Calculated properties

| Formula | Space group | System | Method | Remark | Result |
|---|---|---|---|---|---|
| protonolysis reaction InHCl2(g) + H2(g) → InH2Cl(g) + HCl(g) | - | - | ωB97M-V//ωB97X-D3(BJ) | - | reaction enthalpy at 298 K 93.4 kJ/mol; Gibbs energy of reaction at 100 °C and 1 bar 85.7 kJ/mol; Gibbs energy of reaction at 200 °C and 1 bar 83.8 kJ/mol; Gibbs energy of reaction at 300 °C and 1 bar 82.0 kJ/mol; Gibbs energy of reaction at 400 °C and 1 bar 80.3 kJ/mol |
| the reaction Hf(N(CH3)2)4* → Hf(CH3NCH2)(N(CH3)2)3* + H* on Si-terminated HfSi(210) (axes b < c < a) | - | - | harmonic transition-state theory on r²SCAN+rVV10//rev-vdW-DF2 | the same calculation in rev-vdW-DF2 missed its lab check on barriers | log10 of the forward rate constant in s⁻¹ (200 °C) 4.6; log10 of the forward rate constant in s⁻¹ (300 °C) 6.1; log10 of the forward rate constant in s⁻¹ (400 °C) 7.1; log10 of the backward rate constant in s⁻¹ (300 °C, per site at unit coverages) 3.6; log10 of the reaction probability per collision from the gas (300 °C) 0.0 |
| the reaction TiCpCl3* → Ti(cyclo[CCHCHCHCH])Cl3* + H* on Al-terminated Al3Ti(110) precovered with 17.1 H per nm² | - | 1.4 nm² cell | harmonic transition-state theory on RPBE//rev-vdW-DF2 | the layer rearranges into a higher form than its reference, and a lower one may exist; the surface itself rearranges; the search may have missed a lower arrangement of the layer; may be too fast, as any rise to the separated fragments isn't counted; the reactant is unbound in this method, so this means little | log10 of the forward rate constant in s⁻¹ (200 °C) 0.8; log10 of the forward rate constant in s⁻¹ (300 °C) 3.0; log10 of the forward rate constant in s⁻¹ (400 °C) 4.5 |
| HfZrO4 | Pc | Al on Hf's site next to Ti on Hf's site, polar orthorhombic phase, Hf and Zr in alternate (001) planes, charge -2, spin 1/2, about C1 symmetry | DFT-HSE06 | - | net spin on all the Al atoms 0.00 electrons; net spin on all the Hf atoms 0.01 electrons; net spin on all the O atoms 0.08 electrons; net spin on all the Ti atoms 0.90 electrons; net spin on all the Zr atoms 0.01 electrons |
| β-Si3N4(0001) with 6.0 NH2 and 6.0 NH per nm² | - | band of the N-H stretch of weakly hydrogen-bonded NH bonded to two Si (one mode per cell) at the reacting site after the step N-H* + Hf(OMe)4 → N-Hf(OMe)3* + MeOH, 1.5 nm² cell | rev-vdW-DF2 | not checked against measurements; the product may have lower forms | infrared intensity (per cell, field normal to the surface) 11 km/mol |
| uncoated RuAl(110) substrate | - | ordered monolayer of the phosphonic acid C2H7O3P (R-PO(OH)2 → RPO3H* + ½ H2, R = ethyl) | BEEF-vdW on rev-vdW-DF2 geometries | not checked against measurements; r2SCAN+rVV10's magnetism here may be an artefact; a small difference, which magnifies errors | reaction energy per added molecule (on going from 3.19 to 3.99 per nm², negative if favourable) -1.2 eV |
| Au substituting for W in amorphous W50Si20N30 | - | mean across local environments, one per site | DFT-r2SCAN | not checked against measurements; a learned potential made the glass | substitution energy (against bulk Au and bulk W) 1.79 eV |
| gas-phase metathesis reaction Ti(N(CH3)2)4 + SiH(CH3)3 ⟶ TiH(N(CH3)2)3 + Si(CH3)3(N(CH3)2) | - | - | PW6B95-D3(BJ)//ωB97X-D3(BJ) | not checked against measurements; a lower saddle may exist | activation enthalpy at 298 K (from separated reactants, singlet path) 58.9 kJ/mol |
| the gas-phase protolysis MoO(OH)Cl3 + H2O → MoO(OH)2Cl2 + HCl | - | - | CCSD(T)//ωB97X-D3(BJ) | the same calculation in ωB97M-V missed its lab check on activation energies; its basis overbinds saddles with such heavy atoms, so the barrier is probably too low | activation enthalpy at 298 K (from separated reactants, singlet path) 0.7 kJ/mol |
| reaction Mo(N(CH3)2)4* → Mo(CH3NCH2)(N(CH3)2)3* + H* on Mo/Si-terminated tetragonal MoSi2(110) | - | - | r²SCAN+rVV10//rev-vdW-DF2 | this method puts whole depositions too far uphill | reaction energy (each species adsorbed separately) 0.10 eV |
| Ru in the Σ5 (001) twist grain boundary of BCC Mo | - | Mo substitutional site, 0.4 Å off the boundary plane, 1 solute/0.99 nm² | DFT-r2SCAN | this method missed its lab check | segregation energy from a substitutional site in bulk Mo (negative if bound) -1.13 eV |
| amorphous organosilicate dielectric (SiCOH) averaging 0.33 methyl groups per silicon atom (simulated as Si30C10O55H30) | - | reaction Si-CH3 + HBr → Si-Br + CH4 of one molecule with one Si-CH3 bond, single site chosen for a low-energy product: bond length 1.84 Å, Si under attack with 3 O and 1 C neighbors, departing C with 3 H and 1 Si neighbors and angles to the bond of 111°, 111° and 111° | transition-state theory on r²SCAN+rVV10 | not checked against measurements; the glass is a bond-switching model; no tunnelling or back reaction | log10 of the prefactor in s⁻¹ (including the zero-point term, 25 °C) 11.2; log10 of the rate constant in s⁻¹ (once the molecule is beside the bond, 400 °C) -3.8; log10 of the rate per bond in s⁻¹ (in equilibrium with the gas at 1 bar, 400 °C) -7.6; log10 of the prefactor in s⁻¹ (including the zero-point term, 400 °C) 11.5; log10 of the rate constant in s⁻¹ (once the molecule is beside the bond, 900 °C) 2.8; log10 of the rate per bond in s⁻¹ (in equilibrium with the gas at 1 bar, 900 °C) -2.1 |